Within PBE, the H<sub>i</sub><sup>×</sup> defect in Ni (space group I4/mmm) (+1.5% biaxial strain in the (001) plane, 27-atom supercell) is found to have a density of states within about 0.4 eV of the Fermi level of 1.504 states/eV per atom, a spin polarisation near the Fermi level of -67.51 %, a net spin moment of the cell of 16.75 μB and a largest spin moment on one atom of 0.667 μB.
Within PBE, the I<sub>Se</sub> defect (next to 1 Cu and 3 In) in CuInSe<sub>2</sub> (space group R3m) (doped with 7.14% iodine) is found to have a density of states within about 0.4 eV of the Fermi level of 0.231 states/eV per atom.
The Te<sub>Sb</sub> defect in Ga<sub>4</sub>PSb<sub>3</sub> (space group P-43m) (doped with 16.7% tellurium) was studied in PBE (remark: doubtful), where its density of states within about 0.4 eV of the Fermi level equals 0.202 states/eV per atom.
Within LDA, Co3RhAg2Cu2 (space group P1) is found to have a density of states within about 0.4 eV of the Fermi level of 1.036 states/eV per atom, a spin polarisation near the Fermi level of -51.67 % and a largest spin moment on one atom of 1.586 μB.
Within PBE+D3(BJ), a neutral S vacancy (next to 3 Hf) in HfNbS4 (space group P-3m1) (24-atom cell) is found to have a density of states within about 0.4 eV of the Fermi level of 0.521 states/eV per atom.
The Al<sub>Ni</sub> defect in Heusler MnNi<sub>2</sub>Sb (space group Fm-3m) (substitution level 1/16) was studied in PBEsol, where its density of states within about 0.4 eV of the Fermi level equals 0.535 states/eV per atom, its spin polarisation near the Fermi level equals -13.13 %, its net spin moment of the cell equals 30.6 μB and its largest spin moment on one atom equals 3.509 μB.
Within r²SCAN+D3(BJ)-ATM, Ge<sub>2</sub>NbSi<sub>6</sub>Ti<sub>2</sub>Zr (space group C222) is found to have a density of states within about 0.4 eV of the Fermi level of 0.275 states/eV per atom and an energy of mixing from TiNbGeSi3 and TiZrGeSi3 in the C222 structure of -2.834 meV/atom.
The Nb<sub>Si</sub><sup>×</sup> defect (site 1 of 2) in C<sub>4</sub>NbSi<sub>2</sub>Ta (space group P3m1) (32-atom simulation cell) was studied in r2SCAN, where its density of states within about 0.4 eV of the Fermi level equals 0.322 states/eV per atom.
BNi<sub>2</sub> (space group I4/mcm) was studied in WC, where its density of states within about 0.4 eV of the Fermi level equals 0.651 states/eV per atom.
Ti3PtSi4 (space group Pm) was studied in LDA, where its density of states within about 0.4 eV of the Fermi level equals 0.611 states/eV per atom.
ZrTiW12 (space group Cmmm) was studied in PBE, where its density of states within about 0.4 eV of the Fermi level equals 0.586 states/eV per atom.
Within PBEsol, a neutral Sn-on-Ge antisite in Si2GeSn (space group P3m1) (36-atom cell) is found to have a density of states within about 0.4 eV of the Fermi level of 0.080 states/eV per atom.